Calculated properties

the second transition state in the aqueous cleavage of the Sn-O bond of Sn(OH)3-OGa(OH)2(H2O) (a cluster model of an oxide of In, Ga, Zn or Sn, such as IGZO or ITO) by HF with H3O⁺ (3 further explicit waters, etchant at 1 mol/L, its parts already together, a path on which the metal first binds the new group; at this point: 2 H transfers) was studied in ωB97M-V/SMD//B3LYP-D4, where its Wiberg index of the scissile Sn–O bond to the leaving group equals 0.19.

Within ωB97M-V/SMD//B3LYP-D4, the first transition state in the aqueous cleavage of the Sn-O bond of Sn(OH)3-OZn(OH)(H2O)2 (a cluster model of an oxide of In, Ga, Zn or Sn, such as IGZO or ITO) by H2O2 (keeping its O-O bond) (3 further explicit waters, etchant at 1 mol/L, a path on which the metal first binds the new group; at this point: Sn-O forms) is found to have a Wiberg index of the scissile Sn–O bond to the leaving group of 0.48, an IAO net charge q(Sn) of the central atom of 1.96 e, an IAO partial charge of the leaving oxygen atom of -0.99 e and a WBI(Sn–O, forming) of 0.05.

Within ωB97M-V/SMD//B3LYP-D4, the second transition state in the aqueous cleavage of the Sn-O bond of Sn(OH)F2-OSn(OH)3 (a cluster model of SnO2) by HF2⁻ (3 further explicit waters, etchant at 1 mol/L, a path on which the metal first binds the new group; at this point: Sn-F forms, Sn-O breaks and H transfer) is found to have a Wiberg index of the scissile Sn–O bond to the leaving group of 0.43, an IAO net charge q(Sn) of the central atom of 2.06 e, an IAO partial charge of the leaving oxygen atom of -0.85 e and a WBI(Sn–F, forming) of 0.16.

the transition state in the aqueous cleavage of the Sn-O bond of Sn(OH)3-OGa(OH)2(H2O) (a cluster model of an oxide of In, Ga, Zn or Sn, such as IGZO or ITO) by acid hydrolysis with H3O⁺ (3 further explicit waters, etchant at 1 mol/L, hydrolysis; at this point: Sn-O breaks) was studied in ωB97M-V/SMD//B3LYP-D4, where its Wiberg index of the scissile Sn–O bond to the leaving group equals 0.05, its IAO net charge q(Sn) of the central atom equals 1.99 e and its IAO partial charge of the leaving oxygen atom equals -0.85 e.

the second intermediate in the aqueous cleavage of the Sn-O bond of Sn(OH)3-OIn(OH)2(H2O) (a cluster model of an oxide of In, Ga, Zn or Sn, such as IGZO or ITO) by HF with H3O⁺ (3 further explicit waters, etchant at 1 mol/L, its parts already together, a path on which the metal first binds the new group; at this point: with the bond whole and a new group other than water on the metal) was studied in ωB97M-V/SMD//B3LYP-D4, where its Wiberg index of the scissile Sn–O bond to the leaving group equals 0.18, its IAO net charge q(Sn) of the central atom equals 1.99 e, its IAO partial charge of the leaving oxygen atom equals -0.68 e and its Wiberg bond order (WBO) of the new tin–fluorine bond equals 0.46.